First-principles data

RbNbCl6 in R-3, (11-20) surface, 9.4 Å film by DFT-PBEsol → calculated smallest direct gap 2.323 eV
In2Ga2STe5 in Cm, (010) surface, 4.2 Å film by HISS → ionization energy 6.36 eV
monoclinic ZrCl2I2 in P2/c, Br replacing Cl, 1/12 substitution by MACE-MPA-0+D3(BJ) (machine-learned potential) → substitution energy 0.40 eV
tetragonal Ni3Pt2Fe4Mn in P4mm by r²SCAN+rVV10 (remark: doubtful: it includes the strain energy of another functional's geometry) → formation energy -0.20 eV per atom
rhombohedral Ni4CaO8 in R-3m, S replacing O (site 1 of 2), 1/16 substitution by optPBE-vdW (remark: doubtful: the moment doesn't fit the electron count, so bands are partly filled on this k-mesh) → net spin moment of the cell 3.834 μB, largest spin moment on one atom 1.379 μB
rhombohedral Ni2IrSc4 in R-3m by DFT-HSE06 → density of states within about 0.4 eV of the Fermi level 0.425 states/eV per atom
cubic Al8Fe5 in I-43m by SOGGA11 → density of states within about 0.4 eV of the Fermi level 0.619 states/eV per atom, spin polarisation near the Fermi level -49.10 %, largest spin moment on one atom 1.721 μB
tetragonal GaMnSi(001) surface in I4/mmm, t_film = 9.2 Å by DFT (LDA) → density of states within about 0.2 eV of the Fermi level 0.523 states/eV per atom
hexagonal Rb3OI(11-20) surface in P6_3/mmc, t_film = 15.4 Å by DFT-PBEsol → surface energy 0.12 J/m²
β-CdAg2I4 in I-42m by PET-MAD-S 1.6 (machine-learned potential) → formation energy -0.62 eV per atom
rhombohedral Al4NiLaGe2 in R-3m by DFT (LDA) → density of states within about 0.2 eV of the Fermi level 0.241 states/eV per atom
monoclinic AgRbS3(001) surface in C2/c, t_film = 7.0 Å by DFT-r2SCAN → surface energy 0.14 J/m²
cubic In2Y6O in Fm-3m, neutral Y vacancy defect, vs. pure elements, 36 atoms/cell by DFT-PBEsol (remark: doubtful) → formation energy 1.52 eV
orthorhombic Fe3Cr5(010) surface in Cmmm, t_film = 7.9 Å by DFT-r2SCAN (remark: doubtful: the cells may be in different spin or electronic states, so their differences needn't come from the stated change) → density of states within about 0.2 eV of the Fermi level 0.864 states/eV per atom, spin polarisation near the Fermi level -22.35 %, largest spin moment on one atom 2.929 μB
hexagonal SnInSc4C2 in P-6m2, Nb replacing Sc (site 1 of 2), 1/16 substitution by DFT (LDA) → density of states within about 0.4 eV of the Fermi level 0.510 states/eV per atom
HfTi3CN2 in P1 by PET-OMAD-S (machine-learned potential) → formation energy -1.42 eV per atom